monoclinic (P21/c) Hf0.5Zr0.5O2 with Al on 6.25% of the cation sites and compensating vacancies on 1.56% of the O sites, clamped to the polar phase's (001) plane at +2% biaxial strain, in its own lowest orientation, one quasi-random Hf15Zr15Al2O63 cell by HSE06 on r2SCAN+rVV10 geometries (remark: not checked against measurements) -> calculated band gap (counting any defect levels) 5.40 eV
monoclinic (P21/c) ZrO2 with Ce on 6.25% of the cation sites, clamped to the polar phase's (001) plane at +1% biaxial strain, in its own lowest orientation, one quasi-random Zr30Ce2O64 cell by DFT (r2SCAN) (remark: not checked against measurements) -> calculated band gap (counting any defect levels) 2.45 eV
layered hexagonal AlN doped with 25 cat% Nd, held flat, σ = 0, single SQS configuration, Al36Nd12N48 by HSE06 on r2SCAN+rVV10 geometries (remark: this method missed its lab check; 4f levels left out) -> calculated band gap (counting any defect levels) 2.37 eV
titanium-doped Hf0.5Zr0.5O2 in the polar Pca2_1 phase, Ti on 6.25% of cation sites, (111) film, -1% biaxial strain, Hf15Zr15Ti2O64 SQS cell, homogeneous polarization switching via the tetragonal phase by HSE06 on r2SCAN+rVV10 geometries -> calculated band gap (at the transition state) 4.77 eV
zincblende AlN with 66.7% Ga cation substitution, σ = 0, single SQS configuration, Ga32Al16N48 by HSE06 on r2SCAN+rVV10 geometries (remark: this method missed its lab check) -> calculated band gap (counting any defect levels) 3.81 eV
Lu,Ta-codoped polar orthorhombic ZrO2 (Pca2₁) with 6.25% Lu and 6.25% Ta on the cation sites, σ = 0, single SQS configuration, Zr28Lu2Ta2O64 by DFT (r2SCAN) (remark: not checked against measurements) -> calculated band gap (counting any defect levels) 4.15 eV
antipolar orthorhombic Pbca Hf0.5Zr0.5O2 with a scandium cation fraction of 6.25% and a compensating oxygen-vacancy concentration of 1.56% of O sites, coherent with the (001) plane of the polar phase at +3% biaxial strain, in its own most stable orientation, one SQS supercell (Hf15Zr15Sc2O63) by HSE06 on r2SCAN+rVV10 geometries (remark: not checked against measurements) -> calculated band gap (counting any defect levels) 5.14 eV
monoclinic (P21/c) HfO2 with Lu on 6.25% of the cation sites and Nb on 6.25% of the cation sites, stress-free, one quasi-random Hf28Lu2Nb2O64 cell by hybrid DFT (HSE06) (remark: not checked against measurements) -> calculated band gap (counting any defect levels) 4.62 eV
rutile-type TiO2, (101) epi layer, fully strained to IrO2, sp. gr. P21/c by HSE06 on r2SCAN+rVV10 geometries (remark: not checked against measurements) -> calculated band gap 3.44 eV
vacancy-compensated Y-doped Pca2₁ HfO2, Y on 18.8% of cation sites and vacancies on 4.69% of O sites, σ = 0, single SQS configuration, Hf26Y6O61 by hybrid DFT (HSE06) (remark: not checked against measurements; the polar phase is strongly distorted) -> calculated band gap (counting any defect levels) 5.56 eV
parallel bilayer of H-WTe2 on H-MoTe2 in AbA BcB stacking, atomic planes listed from the bottom, A/B/C for anions, layers strained to share one in-plane unit cell by HSE06 on r2SCAN+rVV10 geometries (remark: not checked against measurements) -> calculated band gap 1.28 eV
antipolar orthorhombic Pbca ZrO2 with a cadmium cation fraction of 3.12% and a compensating oxygen-vacancy concentration of 1.56% of O sites, σ = 0, single SQS configuration, Zr31CdO63 by HSE06 on r2SCAN+rVV10 geometries (remark: not checked against measurements) -> calculated band gap (counting any defect levels) 4.77 eV
wz-GaN:Mg,Zr with 4.17% Mg and 4.17% Zr as percentages of all cation sites, σ = 0, single SQS configuration, Ga44Mg2Zr2N48 by hybrid DFT (HSE06) (remark: this method missed its lab check) -> calculated band gap (counting any defect levels) 3.23 eV
(Be, O)-codoped Al0.67Sc0.33N in the layered hexagonal structure (buckling fixed at zero, 2.08% cation and 2.08% anion substitution, respectively), σ = 0, single SQS configuration, Al31Sc16BeN47O by HSE06 on r2SCAN+rVV10 geometries (remark: this method missed its lab check) -> calculated band gap (counting any defect levels) 2.75 eV
Y-substituted wurtzite Al0.67Sc0.33N (2.08% cation-site substitution), σ = 0, single SQS configuration, Al31Sc16YN48 by DFT-PBEsol (remark: the same calculation in HSE06 missed its lab check) -> calculated band gap (counting any defect levels) 3.23 eV
antipolar orthorhombic Pbca HfO2 with a strontium cation fraction of 3.12% and a compensating oxygen-vacancy concentration of 1.56% of O sites, coherent with the (001) plane of the polar phase at +1% biaxial strain, in its own most stable orientation, one SQS supercell (Hf31SrO63) by DFT (r2SCAN) (remark: not checked against measurements) -> calculated band gap (counting any defect levels) 4.73 eV